Computed values

InP (space group F-43m) doped with S to 1.2×10²¹ cm⁻³ (6.25% substitution of P), periodic doping, neutral charge state, lattice vectors held at pristine r2SCAN+rVV10 values, SOC off by LAK on r²SCAN geometries (remark: the same calculation in HSE06 missed its lab check; the sampled k-points may miss some valleys) -> rise of the absorption edge (undoped host with as many electrons in jellium) 0.997 eV, optical effective mass (undoped host with as many electrons in jellium) 0.326 m_e, unscreened plasma energy (undoped host with as many electrons in jellium) 2.28 eV
w-AlN with 6.25% O on the anion sublattice and 2.08% compensating vacancies on the cation sublattice, (0001) film at -1% biaxial strain, Al47N45O3 cell, single domain by r²SCAN+rVV10 (remark: this method missed its lab check) -> piezoelectric constant d33,f of a clamped film (along its normal) 3.30 pm/V